Simulation summary

B1 ZnO, started as rocksalt | rigid-ion Morse (force field) | energy relative to the P42/mmc structure -397.0 meV/atom
CuS in Fm-3m, no. 225 | DFT (PBE) (remark: doubtful: it includes the strain energy of another functional's geometry) | energy relative to the P42/mmc structure 69.15 meV/atom